DFT results

With r2SCAN with semicore states, we obtain for a Zn atom (bonded to 4 O at 1.92 to 2.02 Å) in amorphous InGaZnO4 with a low mass density of 4.75 g cm⁻³ (non-defective cell, melt-quench realization 5) (remark: such values missed their lab check; a learned potential made the glass) an electric quadrupole interaction constant C_Q(⁶⁷Zn) of 5.6 MHz.